First-principles data

compound & symmetry & system & functional & remark & result \\
\hline
Cd₂Ir₃Zr₂ & R3̄m, No. 166 & - & rMS-RPBEl & - & electronic density of states near the Fermi level (within about 0.2 eV) 0.505 states/eV per atom \\
rock-salt GaTe & Fm-3m & +2.25% biaxial strain in the (001) plane & optPBE-vdW & - & electronic density of states near the Fermi level (within about 0.2 eV) 0.496 states/eV per atom; mean carrier speed at the Fermi energy 9.143 10⁵ m/s; energy relative to the unstrained structure 5.549 meV per atom; avg. in-plane stress (+ = tension) 1.542 GPa \\
CdIrSr₂ & Cm, No. 8 & +2.25% isotropic strain within the (001) plane & vdW-DF3-opt2 & - & electronic density of states near the Fermi level (within about 0.2 eV) 0.698 states/eV per atom; mean carrier speed at the Fermi energy 3.744 10⁵ m/s; energy relative to the unstrained structure 10.02 meV per atom; avg. in-plane stress (+ = tension) 1.984 GPa \\
SnAuHf & F4̄3m, No. 216 & - & optB88-vdW & - & electronic density of states near the Fermi level (within about 0.2 eV) 0.759 states/eV per atom; mean carrier speed at the Fermi energy 4.117 10⁵ m/s \\
NbAl & Fd-3m & - & PBEsol & - & electronic density of states near the Fermi level (within about 0.2 eV) 0.830 states/eV per atom; Drude ħω_p (rms average over x, y and z) 5.063 eV; ρ × λ (directional average) 10.22 10⁻¹⁶ Ω m² \\
Al₄AgSi & R3̄m, No. 166 & - & HSE06 & doubtful: the k-mesh, or the interpolation on it, may be too coarse & electronic density of states near the Fermi level (within about 0.2 eV) 0.276 states/eV per atom \\
Ag₄TiY & Cmmm, No. 65 & at the lattice parameters of YScAg₄ & PBEsol & - & electronic density of states near the Fermi level (within about 0.2 eV) 0.648 states/eV per atom; spin polarisation of the electronic states near the Fermi level 33.21 %; max. atomic spin moment ms 0.627 μB; Drude ħω_p (rms average over x, y and z) 2.877 eV; ρ × λ (directional average) 24.52 10⁻¹⁶ Ω m² \\
ScSbSe & P4/nmm, No. 129 & +4.5% [001] uniaxial strain & LDA & - & electronic density of states near the Fermi level (within about 0.2 eV) 0.391 states/eV per atom; axial stress under uniaxial loading (tensile positive) 4.414 GPa \\
Nb2ZnCl6 & C2/m & on the lattice of Nb2CdCl6 & LDA & - & electronic density of states near the Fermi level (within about 0.2 eV) 0.266 states/eV per atom \\
Ag₂YCaGe₂ & P3̄m1, No. 164 & - & PBEsol & - & electronic density of states near the Fermi level (within about 0.2 eV) 0.432 states/eV per atom; shear modulus (VRH average) 41.30 GPa; Hill-averaged Young's modulus 102.7 GPa; elastic tensor component C11 157.8 GPa; elastic tensor component C12 50.32 GPa; elastic tensor component C13 39.72 GPa \\
TiPtZn & P4/nmm & - & LDA (VWN) & - & electronic density of states near the Fermi level (within about 0.2 eV) 0.649 states/eV per atom \\
AgAu4Sn & F-43m & - & PBEsol+SOC & - & electronic density of states near the Fermi level (within about 0.2 eV) 0.584 states/eV per atom \\